Crystal	Space group	Case	measured	Method	Result
CsAu3	R-3	-	-	r²SCAN, for the best-conducting or the mean polarisation	energy of the lowest plasmon for the best-conducting or the mean polarisation 6.02 eV
Hg$_3$AsSe$_4$Br	P6$_3$mc, no. 186	-	-	r²SCAN+rVV10	net moment 0.00 μB per atom
PbAcClF$_4$	R3m, no. 160	-	-	r²SCAN+rVV10	volume 17.8 Å³ per atom
BaMg$_2$Si$_2$ (barium magnesium silicide)	I4/mmm, no. 139	-	-	r²SCAN	resistivity at 300 K 65.1 μΩ cm
SrAlGeH	P3m1	temperature: 300, bands: hse06, carriers: holes, doping: 19	-	r²SCAN's bands fitted to HSE06's (with spin-orbit coupling)	band gap of the bands used, in HSE06 with spin-orbit coupling 1.16 eV
Na$_2$SO$_4$ (disodium sulfate)	I$\bar{4}$, no. 82	-	Na2SO4 (Fddd): refractive index = 1.48 (at 589 nm, single value); Na2SO4 (thenardite, Fddd): size of the birefringence = 0.015 (single crystal, at 589 nm)	r²SCAN, of the electrons alone, at long wavelengths	refractive index 1.440; birefringence 0.006
MgHfH$_4$ (magnesium hafnium hydride)	R$\bar{3}$m, no. 166	-	-	GGA-PBEsol	resistivity at 300 K 14.9 μΩ cm
BaMn$_2$P$_2$ (barium manganese phosphide)	I4/mmm, no. 139	-	-	HSE	calculated least direct gap 1.19 eV
K$_3$Ta(O$_2$)$_4$ (potassium tetraperoxotantalate(V))	I$\bar{4}$2m, no. 121	-	-	r²SCAN	electronic permittivity 2.60; lowest optical vibration at Γ 43 cm⁻¹; highest vibration at Γ, with the longitudinal shift 901 cm⁻¹
Pd$_5$Ga$_3$ intermetallic	Pbam, no. 55	-	-	a learned potential, quasi-harmonic to first order, on a structure that the potential relaxed and DFT didn't	thermal expansion along c at 300 K by a learned potential 16.5 10⁻⁶/K
Ag2SeI6	C2/m	-	-	r²SCAN+rVV10	density 5.42 g/cm³; energy above competing phases 70 meV/atom; cohesive energy 2.00 eV/atom
Na$_3$LuF$_6$ (sodium lutetium fluoride)	P$\bar{1}$, no. 2	-	-	r²SCAN	density 4.45 g/cm³; cohesive energy 4.79 eV/atom